DFT results

| compound | symmetry | case | functional | result |
|---|---|---|---|---|
| HfCo2Si2 | I4/mmm, tetragonal | -2% biaxial strain parallel to (110) | r²SCAN | lowest zone-center optical phonon frequency (negative if imaginary) 140.1 cm-1 |
| Zn2TiSnO6 | R3 | - | HSE | lowest zone-center optical phonon frequency (negative if imaginary) 115.1 cm-1 |
| Sc6Zn2O | Fm-3m, cubic | - | PBEsol+U | lowest zone-center optical phonon frequency (negative if imaginary) -66.15 cm-1 |
| Au2MgCa | P4/mmm, tetragonal | +3.6% [100]/[001] shear strain | GGA-PBEsol | lowest zone-center optical phonon frequency (negative if imaginary) 62.04 cm-1 |
| Cd3SnSTe3 | Pm, monoclinic | - | r²SCAN | lowest zone-center optical phonon frequency (negative if imaginary) 35.76 cm-1 |
| SnPtLa | P-6m2, hexagonal | - | GGA-PBEsol | lowest zone-center optical phonon frequency (negative if imaginary) 78.48 cm-1 |
| Y2BaO2 | I4/mmm, tetragonal | - | MACE-MPA-0 (machine-learned potential) | lowest zone-center optical phonon frequency (negative if imaginary) 29.91 cm-1 |
| CuRuY | Imma, orthorhombic | +2% biaxial strain in (001), no Poisson relaxation | GGA-PBEsol | lowest zone-center optical phonon frequency (negative if imaginary) 109.9 cm-1 |
| Cu2NiPt | I-4m2, tetragonal | - | GGA-PBEsol | lowest zone-center optical phonon frequency (negative if imaginary) 144.0 cm-1; basal-plane resistivity due to electron-phonon scattering at room temperature 8.880 micro-ohm cm; ρph(300 K) along c 13.77 micro-ohm cm; electron-phonon coupling constant λ 0.101; electronic MFP λe (T = 300 K) 14.77 nm |
| ScInCdSe3 | Cmcm | - | MACE-MPA-0 (machine-learned potential) | lowest zone-center optical phonon frequency (negative if imaginary) -33.82 cm-1 |
| Zn6S2Se3Te | P3m1, trigonal | - | Stillinger-Weber (force field) | lowest zone-center optical phonon frequency (negative if imaginary) 39.31 cm-1 |
| cubic zirconium trialuminide | - | 6 GPa | HISS | lowest zone-center optical phonon frequency (negative if imaginary) 245.0 cm-1 |